* NaMgSb (P4/nmm): PBEsol hole effective mass (harmonic mean over directions) 0.386 m₀
* CuAgSbO3 (Pc, #7): HSE12s+SOC (remark: doubtful) hole effective mass (harmonic mean over directions) 3.213 m₀
* Ag2ZnCl4 (Aem2): GFN1-xTB (tight binding) (remark: doubtful) hole effective mass (harmonic mean over directions) 5.443 m₀
* MgZnSn2P4O16 (C2/m), -1.5% biaxial strain in the (001) plane: r2SCAN hole effective mass (harmonic mean over directions) 1.910 m₀, strain-induced change in total energy 5.477 meV per atom, half-trace of the in-plane stress tensor (compression negative) -4.763 GPa
* BaPbHf2O6 (Pmm2, #25): mBJ (remark: doubtful) hole effective mass (harmonic mean over directions) 1.832 m₀
* C4H6I2N2Zn (Cmcm, #63): GLLB-SC (remark: doubtful) hole effective mass (harmonic mean over directions) 1.220 m₀
* half-Heusler ZrPtPb: PBEsol hole effective mass (harmonic mean over directions) 0.341 m₀, Voigt–Reuss–Hill shear modulus 57.88 GPa, Young's modulus (Voigt–Reuss–Hill average) 152.1 GPa, elastic modulus C11 203.7 GPa, elastic modulus C12 101.9 GPa, elastic modulus C44 63.03 GPa
* In2Si2O7 (Fd-3m), +5.4% shear strain between [001] and [110]: r2SCAN (remark: doubtful) hole effective mass (harmonic mean over directions) 1.686 m₀
* 15R-SiC (R3m), +1.5% shear strain between [11-20] and [1-100]: BLYP hole effective mass (harmonic mean over directions) 0.737 m₀; vs measured: unstrained SiC (α, P63mc): hole mass 1 m_e (weighted average)
* ScGa5B2N8 (P3m1, #156): r2SCAN hole effective mass (harmonic mean over directions) 0.705 m₀
* ScBr2I (C2/m, #12), +2.4% (001) biaxial strain: rev-vdW-DF2 hole effective mass (harmonic mean over directions) 0.698 m₀, strain-induced change in total energy 4.691 meV per atom, half-trace of the in-plane stress tensor (compression negative) 0.989 GPa
* Ba3GeS4 (P4/mmm, #123): mBJ hole effective mass (harmonic mean over directions) 0.442 m₀